Simulation summary

crystal & space group & system & method & remark & result \\
\hline
MnGeTe$_4$ & P2/m, No. 10 & - & r2SCAN+rVV10 & - & total DOS at the Fermi energy calculated with SOC 0.50 per eV per atom \\
Rh$_3$P$_2$ (rhodium phosphide) & P$\bar{4}$m2, No. 115 & (001) surface, Rh termination above P & DFT-r2SCAN & - & surface energy 1.86 J/m^2 \\
SrAs$_2$O$_6$ & P$\bar{3}$1m, No. 162 & point defect Mo$_{As}$, optimal growth conditions for forming the defect & r2SCAN with HSE06 band edges & - & energy of defect formation with the Fermi level at the gap centre 1.09 eV \\
Cd$_8$Te$_7$Se & F$\bar{4}$3m, No. 216 & point defect Li$_{Cd}$, atomic position 16e: 0.62, 0.62, 0.62 & r2SCAN+rVV10 with HSE06 band edges & - & acceptor level (0/1−) above E$_v$ 0.08 eV; acceptor level (0/1−) below E$_c$ 1.32 eV \\
intermetallic VAuGa(001) slab & P4/nmm, No. 129 & Au termination above Ga & DFT-r2SCAN & - & sphere-integrated magnetic moment of the topmost vanadium atoms 1.42 μB \\
intermetallic ZrCuSn$_2$(101) slab & P4/nmm, No. 129 & Sn termination above CuSn & DFT-r2SCAN & - & change in distance of the outermost Sn atoms from the slab midplane on relaxation -0.19 Å \\
In$_2$Se$_2$S & I4$_1$md, No. 109 & point defect S$_{In}$ & DFT-HSE06 & From another starting structure this defect rearranged the whole cell, so a lower form exists, its energies are upper limits, and its levels may be wrong & donor level (1+/0) above E$_v$ 0.66 eV; donor level (1+/0) below E$_c$ 1.69 eV; acceptor level (0/1−) above E$_v$ 1.01 eV; acceptor level (0/1−) below E$_c$ 1.34 eV \\
CoNi$_3$Si$_4$ (cobalt nickel silicide) & P2$_1$/m, No. 11 & (001) surface, Si termination above Ni, Ni, Si, Si and Co & DFT-r2SCAN & - & half the trace of the surface stress tensor (tensile positive) -0.5 N/m \\
ZrMnSi & Pnma & (100) surface, ending in Zr over Mn & DFT-r2SCAN & - & WF 2.89 eV \\
WMo & Fd-3m & dilute Sr solute & DFT-r2SCAN & it replaces Mo; with a chemical potential of 0.0 eV for the replaced atom & heat of solution ΔH$_{sol}$ from the pure element 5.50 eV \\
Nb2C & Pnma & dilute Bi solute & DFT-r2SCAN & it replaces Nb; with a chemical potential of -0.29 eV for the replaced atom & heat of solution ΔH$_{sol}$ from the pure element 4.00 eV \\
niobium tetrafluoride (NbF$_4$) & I4/mmm, No. 139 & (001) surface, F termination above NbF$_2$, from the bulk band edges & DFT-HSE06 & - & electron affinity (EA) 4.87 eV \\
HgBeS$_2$ (mercury beryllium sulfide) & Pna2$_1$, No. 33 & point defect Co$_{Hg}$, optimal growth conditions for forming the defect & r2SCAN with HSE06 band edges & further charges may be stable & formation energy (charge +3, Fermi level at VBM) 0.81 eV; formation energy (charge +2, Fermi level at VBM) 0.55 eV; formation energy (charge +1, Fermi level at VBM) 0.06 eV; formation energy (charge 0, Fermi level at VBM) 0.24 eV; formation energy (charge -1, Fermi level at VBM) 2.68 eV; formation energy (charge -2, Fermi level at VBM) 5.95 eV \\
Ho2Zn17 & R-3m & (01-12) surface, ending in 3 Zn over 3 Zn and 3 Zn and, on the other side, ending in 3 Zn over 3 Zn and Ho & DFT-r2SCAN & - & mean specific surface energy 1.30 J/m^2; tensile surface stress averaged over both faces and all in-plane directions 0.9 N/m \\
magnesium thioaluminate (MgAl$_2$S$_4$) & R$\bar{3}$m, No. 166 & point defect V$_{S}$ & DD-RSH-CAM & further charges may be stable & transition level (2+/0) above E$_v$ 1.80 eV; transition level (2+/0) below E$_c$ 1.95 eV \\
D022 TaNi3 & I4/mmm & (101) surface, ending in half a plane of Ni over Ni and Ta & DFT-r2SCAN & - & half the trace of the surface stress tensor (tensile positive) 2.3 N/m \\
orthorhombic silicon phosphide & - & point defect O$_{P}$, at (0, 0.11, 0.35), Wyckoff 4a & r2SCAN+rVV10 with HSE06 band edges & - & donor level (1+/0) above E$_v$ 0.71 eV; donor level (1+/0) below E$_c$ 1.17 eV; acceptor level (0/1−) above E$_v$ 0.85 eV; acceptor level (0/1−) below E$_c$ 1.02 eV \\
MgHgS$_2$ (magnesium mercury sulfide) & R3m, No. 160 & point defect V$_{S}^{0}$, 3a position, fractional coordinates 0, 0, 0.88, sulfur-rich environment & DFT-r2SCAN & - & E$_f$ 1.62 eV \\
La$_6$Si$_7$Br$_3$(011) slab & Pmmn, No. 59 & Br termination above Si & DFT-r2SCAN & - & surface energy 0.67 J/m^2 \\
SnAg$_2$GeS$_4$ & Pmn2$_1$, No. 31 & point defect V$_{Ge}$ & r2SCAN with HSE06 band edges & - & transition level (2−/4−) above E$_v$ 1.56 eV; transition level (2−/4−) below E$_c$ 0.63 eV \\
HfZrO4 & Pc & Al on Zr's site next to Y on Hf's site, an ordered alloy & DFT-HSE06 & - & total magnetic moment in charge state 0 0 μB; total magnetic moment in charge state -2 0 μB \\
ZnCoPdO$_4$ (zinc cobalt palladium oxide) & Imma, No. 74 & (101) surface, Co termination above Zn, from the bulk band edges & DFT-r2SCAN & - & E$_{vac}$ − E$_{VBM}$ 3.30 eV \\
NaBS$_2$O$_8$ & P2/c, No. 13 & point defect Be$_{B}$ & r2SCAN with HSE06 band edges & further charges may be stable & unpaired electron count at charge 0 1; unpaired electron count at charge -1 0.00 \\
magnesium germanium phosphide (MgGeP$_2$) & I$\bar{4}$2d, No. 122 & (110) surface, P termination above MgGe & DFT-r2SCAN & - & change in distance of the outermost P atoms from the slab midplane on relaxation 0.25 Å \\